Computed values

MACE-MPA-0 (machine-learned potential) predicts that BaSrCa2Sb2O (Imm2) has a bulk modulus of 37 GPa. r²SCAN-L gives TlFeSe₂ (C2/m, #12) (remark: not the ground state; doubtful) a density of states within about 0.2 eV of the Fermi level of 0.649 states/eV per atom. GGA-PBEsol predicts that neutral H at an interstitial site in Cs₂PaF₇ (C2/c, #15) (40-atom cell) has a largest shift of a host atom of 0.242 Å. r²SCAN gives the (110) surface of Ru2IrSi3 (P4/mmm) (8.3 Å film) a work function of 4.93 eV. MGGAC predicts that a (100) slab of Ca₂MoO₅ (C2, #5) (12.9 Å film) has an electron affinity of 2.52 eV. LDA gives a (010) slab of CsAsH (C2/m, #12) (11.3 Å film) a calculated band gap of 0.17 eV. r²SCAN predicts that Ba₉Bi₂AsO₃ (P3̄m1, #164) has a density of states within about 0.4 eV of the Fermi level of 0.523 states/eV per atom and an energy of mixing from Ba3BiO and Ba3AsO in the Pm-3m structure of 4.005 meV/atom. PET-OMAD-S (machine-learned potential) predicts that Ta₄Cu₃ (P6/mmm, #191) has a bulk modulus of 184 GPa. mBEEF predicts that Hf substituting for Sc (site 2 of 5) in Sc2Te3 (P-1) (1 in 16) (remark: doubtful: it includes the strain energy of another functional's geometry) has a substitution energy of 1.71 eV. r²SCAN+D4 gives In substituting for Zn in ZnO2 (Pa-3) (1 in 16) a substitution energy of -0.10 eV. PBEsol+DMFT predicts that Ni replacing Zn in chalcopyrite ZnGeAs₂ (25% Ni) (remark: doubtful: the cells may be in different spin or electronic states, so their differences needn't come from the stated change) has a largest lasting moment of a d shell in the paramagnet of 0.033 μB and a largest instantaneous moment of a d shell of 0.669 μB. HSE03 predicts that a neutral Nb-on-Zn antisite in Nb₂Rh₉Zn (P4/mmm, #123) (48-atom cell) has a density of states within about 0.4 eV of the Fermi level of 0.545 states/eV per atom. r²SCAN predicts that a neutral Hf vacancy in HfTi2TaN4 (Pmm2) (32-atom cell) has a density of states within about 0.4 eV of the Fermi level of 0.311 states/eV per atom. HSE06 gives the neutral Pt vacancy in Mg₃Y₃IrPt₂ (P31m, #157) (27-atom cell) a density of states within about 0.4 eV of the Fermi level of 0.575 states/eV per atom. GGA-PBEsol gives a (001) slab of roterbärite (CuPdBiSe₃) (6.7 Å film) an electron affinity of 4.70 eV. r²SCAN0 gives a neutral N vacancy (site 2 of 4) in GaAl5N4P2 (P3m1) (36-atom cell) a calculated gap between filled and empty levels of 0.000 eV.